Calculations on AuCuAl$_2$ [P2$_1$/m, #11] with PET-MAD-S 1.6 (machine-learned potential) (remark: without LO-TO splitting) yield an ω$_{max}$(Γ) of 346 cm⁻¹. Calculations on Te substituting for I (next to 6 Na) in KNa3I4 [Pm-3m] (1 in 16) with DFT-r2SCAN yield a unit-cell edge length a of 6.650 Å, an avg. dopant–NN distance (6 neighbors) of 3.345 Å and an atomic volume change ΔΩ/Ω$_0$ of 0.351 %. With DFT (LDA), we obtain for the (001) surface of HfZr2N3 [I4/mmm] (6.9 Å film) (remark: doubtful: it includes the strain energy of another functional's geometry) a surface energy of 1.90 J m⁻². Calculations on neutral interstitial Li in zinc monosulfide [I$\bar{4}$m2, #119] (in-plane strain: -1.5% biaxial, plane: (001), cell size: 32 atoms, μ_Zn at the Zn-rich limit) with DFT-PBE yield a formation enthalpy of 1.01 eV. With DFT-PBEsol, we obtain for the (11$\bar{2}$0) face of InAuCuSb [P3m1, #156] (8.6-Å-thick slab) a density of states N(E) averaged over approximately E$_F$ ± 0.2 eV of 0.541 states/eV per atom. Calculations on AlGa$_3$C$_2$O$_2$ [Pm, #6] with PBE+D3(BJ) yield an enthalpy of formation of -0.67 eV/atom. Calculations on Si$_4$C$_2$SnGe [I$\bar{4}$, #82] with MACE-MPA-0 (machine-learned potential) yield a polycrystalline shear wave velocity of 2.525 km s⁻¹ and an elastic-constant Debye temperature T$_D$ of 336.1 K. With HSE06@PBE, we obtain for Cs3Rb3Au2Ge8 [Pmm2] a calculated band gap E$_g$ of 1.19 eV.